Computed values

When ReMnS4 in P-1 (-2.25% uniaxial strain along [001], other dimensions held) is calculated with PBE+D3(BJ), the mean distance to the nearest neighbour is 2.278 Å, the shortest distance from S to its first shell of neighbours is 2.228 Å and the longest distance from S to its first shell of neighbours is 2.458 Å. When ordered Hf0.5Zr0.5O2 in P-4m2 (+1.6% uniaxial strain along [110]) is calculated with LDA, the volume is 10.8 Å³/atom. We ran PET-MAD-S 1.6 (machine-learned potential) on monoclinic ScNa3F6 and found that its energy of formation is -3.55 eV/atom. When HgNi2Si in P4/mmm is calculated with PBE, the elastic constant C13 is 94.41 GPa, the elastic constant C33 is 171.7 GPa, the elastic constant C44 is 37.69 GPa, the Poisson's ratio (Hill average) is 0.360, the longitudinal speed of sound in a polycrystal is 4.239 km/s and the transverse speed of sound in a polycrystal is 1.984 km/s. We ran PBEsol on Ti2HfCN2 in P3m1 (-4.5% biaxial strain in the (11-20) plane) and found that its volume is 9.6 Å³/atom. We ran PBEsol on a two-dimensional crystal of ordered W0.5Mo0.5Se2 (+2.25% uniaxial strain along a shortest lattice vector) and found that its calculated smallest direct gap is 1.492 eV. When Ga3In2AlN6 in Cm (+1.5% uniaxial strain along [100]) is calculated with PBE, the mean electron mass is 0.12 m_e. We ran LDA on ordered Mg0.5Zn0.5F2 in Cmmm (remark: without LO-TO splitting) and found that its top optical phonon is 534 cm-1. When HfLa2N2O2 in P-6m2 is calculated with MACE-MPA-0 (machine-learned potential), the lowest optical phonon at the zone centre (negative if imaginary) is 20.79 cm⁻¹. When Cu2BaPAs in P4mm is calculated with PBEsol (remark: doubtful), the density of states within about 0.2 eV of the Fermi level is 0.626 states/eV per atom. We ran PBEsol on PbMgSSe in R3m (-1.6% biaxial strain in the (11-20) plane) and found that its calculated smallest direct gap is 0.947 eV. When Al2S2Te in I41md is calculated with r²SCAN, the energy of formation is -1.04 eV/atom. When ordered Sn0.5Ge0.5 in R3m (+1% biaxial strain in the (0001) plane) is calculated with RPBE, the calculated band gap is 0.00 eV. We ran RPBE on NiPtNb in Imm2 and found that its energy of formation is -0.50 eV/atom. We ran PET-MAD-S 1.6 (machine-learned potential) on ordered In0.4Ga0.6P in R3m and found that its lowest optical phonon at the zone centre (negative if imaginary) is 44.58 cm⁻¹. When Ca3PCl3 perovskite (on the lattice of Ca3AsCl3) is calculated with PBEsol, the mean electron mass is 0.44 m_e.